1. O6PdSrTe (P312): DFT (r2SCAN) calculated Eg^dir 2.14 eV
2. CrCuO6Sb (P42nm): r²SCAN+U calculated Eg^dir 0.34 eV
3. Ba3O4Zn (Pnma): r²SCANh calculated Eg^dir 4.28 eV, bandgap calculated with spin–orbit coupling (SOC) 4.27 eV, crystal density 6.34 g/cm3, E_hull (compound itself excluded from the hull) 89 meV/atom
4. OsSbSe (P21/c): hybrid DFT (HSE06) calculated Eg^dir 1.95 eV
5. AlCuGeS4 (I-4): hybrid DFT (HSE06) calculated Eg^dir 3.09 eV
6. BBaKO8P2 (Cc): hybrid DFT (HSE06) calculated Eg^dir 7.24 eV, bandgap calculated with spin–orbit coupling (SOC) 7.19 eV
7. N3PTh3 (R3m): hybrid DFT (HSE06) calculated Eg^dir 2.07 eV
8. defect chalcopyrite Al2CdTe4: HSE06+D3 calculated Eg^dir 2.66 eV, bandgap calculated with spin–orbit coupling (SOC) 2.17 eV, crystal density 5.23 g/cm3, E_hull (compound itself excluded from the hull) -25 meV/atom [experiment: density = 5.1 g/cm³ (defect chalcopyrite, structure uncertain)]
9. AlCu2InS3Se (P1): hybrid DFT (HSE06) calculated Eg^dir 1.88 eV, bandgap calculated with spin–orbit coupling (SOC) 1.88 eV
10. SSeSi (P21/c): B3LYP calculated Eg^dir 4.52 eV, bandgap calculated with spin–orbit coupling (SOC) 4.37 eV, crystal density 1.63 g/cm3, E_hull (compound itself excluded from the hull) 27 meV/atom [experiment: SSeSi (phase not stated): density = 2.63 g/cm³ (orthorhombic, shock-synthesised)]
11. K2O7Zn6 (P42/mnm): hybrid DFT (HSE06) calculated Eg^dir 2.54 eV
12. α-Cu3O8V2 (P-1): r²SCANh calculated Eg^dir 2.61 eV, crystal density 4.52 g/cm3, E_hull (compound itself excluded from the hull) 2 meV/atom [experiment: density = 4.5 g/cm³ (mcbirneyite, calculated from X-ray cell)]
13. Sm3GaO6 (Cmc21): hybrid DFT (HSE06) (remark: 4f levels left out) calculated Eg^dir 5.47 eV
14. BaLu2O4 (Cmcm): PBE0 calculated Eg^dir 5.21 eV, bandgap calculated with spin–orbit coupling (SOC) 5.14 eV, crystal density 8.67 g/cm3, E_hull (compound itself excluded from the hull) 45 meV/atom
15. Ba2F2Te (I4/mmm): hybrid DFT (HSE06) calculated Eg^dir 3.20 eV
16. Cr4S8Si (F-43m): hybrid DFT (HSE06) calculated Eg^dir 1.82 eV
17. B9MgN (R-3m): hybrid DFT (HSE06) calculated Eg^dir 2.43 eV
18. Al2CaSe4 (Cccm): hybrid DFT (HSE06) calculated Eg^dir 4.06 eV
19. KCdAuSe2 (Cmme): hybrid DFT (HSE06) calculated Eg^dir 2.80 eV, bandgap calculated with spin–orbit coupling (SOC) 2.37 eV
20. Sc2SnTe4 (Pnma): hybrid DFT (HSE06) calculated Eg^dir 1.30 eV
21. In3S2Se2 (C2/m): r²SCAN+rVV10 calculated Eg^dir 0.46 eV, bandgap calculated with spin–orbit coupling (SOC) 0.40 eV
22. stillwellite (BCeO5Si) (P31): hybrid DFT (HSE06) calculated Eg^dir 4.68 eV
23. F6HfK2 (P-3m1): r²SCAN0 calculated Eg^dir 10.84 eV, crystal density 4.40 g/cm3, E_hull (compound itself excluded from the hull) 33 meV/atom [experiment: F6HfK2 (C2/c): density = 4.76 g/cm³]
24. As4Fe (C2/m): hybrid DFT (HSE06) calculated Eg^dir 0.84 eV